Computed values

In-Sn-Ga-Bi compound In₃Sn₃GaBi in Pmm2 | PBEsol (remark: doubtful: the cell and its end members may not have kept one structure) | energy of mixing from In6GaBi and Sn6GaBi in the P4/mmm structure: -2.564 meV/atom